monoclinic NaVF4 in P2_1/c | DFT-HSE06 | sizes of the largest moments within atomic spheres (V): 1.50 μB
hexagonal MgNb4S8 in P6_3/mmc | DFT-HSE06 | sizes of the largest moments within atomic spheres (Nb): 0.16 μB
trigonal Sr3FeGe2O9 in P-3m1 | DFT-HSE06 | sizes of the largest moments within atomic spheres (Fe): 3.62 μB
trigonal KFe(SO4)2 in P-3 | DFT-HSE06 | sizes of the largest moments within atomic spheres (Fe): 4.11 μB
rhombohedral Mn2Fe3Sb(PO4)6 in R3 | DFT-HSE06 | sizes of the largest moments within atomic spheres (Mn): 4.35 μB | sizes of the largest moments within atomic spheres (Fe): 4.08 μB
monoclinic VP2O7 in P2_1/c | DFT-HSE06 | sizes of the largest moments within atomic spheres (V): 0.79 μB
CsFe3(SeO3)2F6 in P-3m1 | DFT-HSE06 | sizes of the largest moments within atomic spheres (Fe): 4.11 μB | sizes of the largest moments within atomic spheres (O): 0.12 μB
AgSbAsO6 in C2/c | DFT-HSE06 | sizes of the largest moments within atomic spheres (Ag): 0.56 μB
monoclinic CaW3O9 in P2_1/m | DFT-HSE06 | sizes of the largest moments within atomic spheres (W): 0.50 μB
triclinic Mn(N2H5)2(SO4)2 in P-1 | DFT-HSE06 | sizes of the largest moments within atomic spheres (Mn): 4.29 μB
orthorhombic Y3NiSe2 in Immm | DFT-HSE06 | sizes of the largest moments within atomic spheres (Ni): 0.24 μB | sizes of the largest moments within atomic spheres (Y): 0.22 μB
monoclinic Zn3Al4Cr2O12 in C2/m | DFT-HSE06 | sizes of the largest moments within atomic spheres (Cr): 2.47 μB